Simulation summary

Q: What does r2SCAN give for Mg2AlBiO6 [R3, no. 146]?
A: The theoretical smallest direct gap is 2.147 eV.

Q: What does r2SCAN give for K3Tl3H4F2 [C2, no. 5] (at the lattice parameters of Cs3K3H4F2)?
A: The theoretical smallest direct gap is 0.989 eV.

Q: What does HSE06 give for ordered Mg0.5Zn0.5S [P-4m2, no. 115] (ε_biax = +1.5% in the (001) plane)?
A: The theoretical smallest direct gap is 3.658 eV, the energy relative to the unstrained cell is 2.062 meV/atom and the mean in-plane stress, positive in tension is 1.060 GPa.

Q: What does B1WC give for Ti2Pt2InSb [I-42d, no. 122] (ε_biax = +2.4% in the (001) plane)?
A: The theoretical smallest direct gap is 1.433 eV.